Calculated properties

ZrCu$_2$Ga (Fm$\bar{3}$m) by r2SCAN+SOC -> volume 14.8 Å³ per atom
Pd4MgAl3 (Im-3m) by DFT-HSE06 -> density of states within about 0.4 eV of the Fermi level 0.287 states/eV per atom